DFT results

We ran LDA on polar orthorhombic (Pca21) ZrO2 with Ba on 3.12% of the cation sites and compensating vacancies on 1.56% of the O sites (clamped to the polar phase's (111) plane at -1% biaxial strain, in its own lowest orientation, one quasi-random Zr31BaO63 cell) (remark: not checked against measurements) and found that its shortest lattice parameter of the pseudocubic cell is 4.999 Å, its pseudocubic lattice parameter bpc, with apc ≤ bpc ≤ cpc is 5.034 Å and its long-axis lattice parameter of the pseudocubic cell is 5.210 Å.
We ran r2SCAN on monoclinic (P21/c) HfO2 with Ti on 6.25% of the cation sites (clamped to the polar phase's (111) plane at 0% biaxial strain, in its own lowest orientation, one quasi-random Hf30Ti2O64 cell) (remark: not checked against measurements; the monoclinic phase is strongly distorted) and found that its shortest lattice parameter of the pseudocubic cell is 5.043 Å, its pseudocubic lattice parameter bpc, with apc ≤ bpc ≤ cpc is 5.157 Å and its long-axis lattice parameter of the pseudocubic cell is 5.398 Å.
We ran r²SCAN+rVV10 on t-phase ZrO2 (space group P42/nmc) with 37.5 cation% Sn (fully relaxed Zr20Sn12O64 supercell, one special quasi-random structure) (remark: not checked against measurements) and found that its shortest lattice parameter of the pseudocubic cell is 5.070 Å, its pseudocubic lattice parameter bpc, with apc ≤ bpc ≤ cpc is 5.079 Å and its long-axis lattice parameter of the pseudocubic cell is 5.343 Å.
When lanthanum and yttrium co-doped monoclinic Hf0.5Zr0.5O2 (P21/c) on 3.12% and 3.12% of cation sites respectively, with 1.56% of O sites vacant for charge compensation (fully relaxed Hf15Zr15LaYO63 supercell, one special quasi-random structure) is calculated with r²SCAN+rVV10 (remark: not checked against measurements), the shortest lattice parameter of the pseudocubic cell is 5.130 Å, the pseudocubic lattice parameter bpc, with apc ≤ bpc ≤ cpc is 5.230 Å and the long-axis lattice parameter of the pseudocubic cell is 5.295 Å.
We ran LDA on Pca2₁ Hf0.5Zr0.5O2 with 3.12% Ca on cation sites, compensated by vacancies on 1.56% of O sites (coherent with the (111) plane of the polar phase at +3% biaxial strain, in its own most stable orientation, one SQS supercell (Zr16Hf15CaO63)) (remark: not checked against measurements) and found that its shortest lattice parameter of the pseudocubic cell is 5.068 Å, its pseudocubic lattice parameter bpc, with apc ≤ bpc ≤ cpc is 5.077 Å and its long-axis lattice parameter of the pseudocubic cell is 5.253 Å.
We ran r²SCAN+rVV10 on Y-substituted m-phase ZrO2 (P21/c) with an Y cation fraction of 6.25% and a compensating O-vacancy fraction of 1.56% (coherent with the (001) plane of the polar phase at -3% biaxial strain, in its own most stable orientation, one SQS supercell (Zr30Y2O63)) (remark: not checked against measurements) and found that its shortest lattice parameter of the pseudocubic cell is 4.924 Å, its pseudocubic lattice parameter bpc, with apc ≤ bpc ≤ cpc is 5.122 Å and its long-axis lattice parameter of the pseudocubic cell is 5.478 Å.
When m-HfO2 (P21/c) (on a (011) polar-phase template at +1% epitaxial strain, each phase in its own minimum-energy orientation) is calculated with PBEsol (remark: not checked against measurements), the shortest lattice parameter of the pseudocubic cell is 4.974 Å, the pseudocubic lattice parameter bpc, with apc ≤ bpc ≤ cpc is 5.218 Å and the long-axis lattice parameter of the pseudocubic cell is 5.281 Å.
When nitrogen-doped t-HfO2 (P42/nmc), anion-site dopant fraction 3.12%, compensating oxygen-vacancy fraction 1.56% of O sites (Hf32O61N2 supercell, zero stress) is calculated with r2SCAN (remark: not checked against measurements; the tetragonal cell is distorted, and is tetragonal only on average), the shortest lattice parameter of the pseudocubic cell is 5.068 Å, the pseudocubic lattice parameter bpc, with apc ≤ bpc ≤ cpc is 5.085 Å and the long-axis lattice parameter of the pseudocubic cell is 5.176 Å.
We ran r²SCAN+rVV10 on Ce-alloyed polar Pca2₁ HfO2 with Ce on 6.25% of cation sites (coherent with the (001) plane of the polar phase at -1% biaxial strain, in its own most stable orientation, one SQS supercell (Hf30Ce2O64)) (remark: not checked against measurements) and found that its shortest lattice parameter of the pseudocubic cell is 4.996 Å, its pseudocubic lattice parameter bpc, with apc ≤ bpc ≤ cpc is 5.107 Å and its long-axis lattice parameter of the pseudocubic cell is 5.199 Å.
We ran PBEsol on baddeleyite-type (P21/c) Hf0.5Zr0.5O2 with 12.5% P substitution and 3.12% charge-compensating vacancies, both as a share of cation sites (fully relaxed Zr14Hf13P4O64 supercell, one special quasi-random structure) (remark: not checked against measurements) and found that its shortest lattice parameter of the pseudocubic cell is 5.082 Å, its pseudocubic lattice parameter bpc, with apc ≤ bpc ≤ cpc is 5.113 Å and its long-axis lattice parameter of the pseudocubic cell is 5.318 Å.
When non-polar orthorhombic (Pbcn) HfO2 with Y on 12.5% of the cation sites and Nb on 12.5% of the cation sites (stress-free, one quasi-random Hf24Y4Nb4O64 cell) is calculated with PBEsol (remark: not checked against measurements), the shortest lattice parameter of the pseudocubic cell is 4.937 Å, the pseudocubic lattice parameter bpc, with apc ≤ bpc ≤ cpc is 5.209 Å and the long-axis lattice parameter of the pseudocubic cell is 5.713 Å.
When polar orthorhombic (Pca21) Hf0.5Zr0.5O2 with Mg on 3.12% of the cation sites and compensating vacancies on 1.56% of the O sites (clamped to the polar phase's (111) plane at +1% biaxial strain, in its own lowest orientation, one quasi-random Zr16Hf15MgO63 cell) is calculated with PBEsol (remark: not checked against measurements), the shortest lattice parameter of the pseudocubic cell is 5.059 Å, the pseudocubic lattice parameter bpc, with apc ≤ bpc ≤ cpc is 5.080 Å and the long-axis lattice parameter of the pseudocubic cell is 5.258 Å.